Task: estimate the LDA result for YAgAl (space group P-6m2) (remark: doubtful: it includes the strain energy of another functional's geometry).
Answer: total energy with respect to the Imm2 structure 22.19 meV atom⁻¹